Calculated properties

chalcopyrite MgSiN2, (110) face, 4.9 Å thin film by DFT (PBEsol) => ionization potential 5.1 eV
rutile MgF2 in P42/mnm, (100) surface, 6.9 Å film by HSE06@PBE => ionization potential 11.3 eV